With GGA-PBEsol, we obtain for a neutral Mn interstitial in BaCuMnSe3 (space group Cmcm) (36-atom cell) a density of states within about 0.4 eV of the Fermi energy of 0.327 states/eV per atom, a spin polarization near the Fermi level of 79.24 %, a total spin moment per cell of 31 μB and a largest atomic spin magnetic moment of 3.977 μB.

With GGA-PBEsol, we obtain for a Cr-for-Nb substitution in ZrNbV$_{2}$Ge$_{2}$ (space group #99) (1 out of 4) a density of states within about 0.4 eV of the Fermi energy of 0.582 states/eV per atom, a spin polarization near the Fermi level of 9.06 %, a total spin moment per cell of 1.858 μB and a largest atomic spin magnetic moment of 2.226 μB.

With GGA-PBEsol, we obtain for Ru$_{3}$Co$_{2}$NiCu$_{2}$ (space group #21) a density of states within about 0.4 eV of the Fermi energy of 1.340 states/eV per atom, a spin polarization near the Fermi level of -14.16 % and a largest atomic spin magnetic moment of 1.002 μB.

With GGA-PBEsol, we obtain for Ga substituting for B in Mg2Rh5AlB2 (space group P4/mbm) (1 in 8) a density of states within about 0.4 eV of the Fermi energy of 0.292 states/eV per atom.

With BLYP, we obtain for NbMoW2 (space group Imm2) a density of states within about 0.4 eV of the Fermi energy of 0.472 states/eV per atom.

Calculations on neutral antisite Bi on the Mg sublattice (10-fold site) in Mg$_{6}$AuBi$_{2}$ (space group #189) (27-atom host supercell) with LDA yield a density of states within about 0.4 eV of the Fermi energy of 0.305 states/eV per atom.

With rev-vdW-DF2, we obtain for a Co-for-Ni substitution in Sr$_{2}$NiSi$_{3}$ (space group #25) (1 out of 4) a density of states within about 0.4 eV of the Fermi energy of 0.459 states/eV per atom.

With r²SCAN, we obtain for a Ga-for-Sn substitution in Ca$_{3}$Au$_{4}$Sn (space group #166) (1 out of 4) a density of states within about 0.4 eV of the Fermi energy of 0.374 states/eV per atom.